| formula | space group | system | theory | lowest zone-center optical phonon frequency (negative if imaginary) [cm-1] |
|---|---|---|---|---|
| ScNbCo4 | F-43m | +2% biaxial strain in the (110) plane, other dimensions held | PET-OMat-S (machine-learned potential) | 99.21 |